Simulation summary

We ran r2SCAN on SnGe₇ [I4̄2m] and found that its density of states within about 0.4 eV of the Fermi level is 0.410 states/eV per atom and its highest zone-centre vibration of the computed cell is 196.9 cm⁻¹.